DFT results

| Compound | System | Theory | Remark | Infrared band strength per cell for out-of-plane polarisation [km/mol] |
|---|---|---|---|---|
| α-cristobalite SiO2(101) with 4.9 single silanols per nm² | band of the Si-O stretch of OH bonded to Hf and Si (one mode per cell) at the reacting site after the step O-H* + Hf(OEt)4 → O-Hf(OEt)3* + EtOH, 1.6 nm² cell | r2SCAN+rVV10 | not checked against measurements; the product may have lower forms | 98 |